Crystal  Symmetry  Case  Theory  Migration barrier for interstitial N along the easiest path [eV]
Y2ScSi2  P4/mbm  ion: N, by: interstitial, directions: 1  r²SCAN (on a learned potential's structures, which DFT didn't relax again where its forces were small, with any size correction from that potential's own relaxations)  2.61